[r2SCAN+SOC] Cu5Zn4In (#123), +1.6% [110] uniaxial strain: calculated band gap = 0.0 eV
[DFT-HSE06] Ca2NiN2 (#139), +1.2% shear deformation between [001] and [110]: calculated band gap = 2.5 eV